| Compound | Symmetry | Functional | Formation energy [eV/atom] |
|---|---|---|---|
| wurtzite-derived Mg₂SbN₃ | - | r²SCAN+rVV10 | -0.58 |
| monoclinic ZnMoO₂ | #12 | HSE | -1.28 |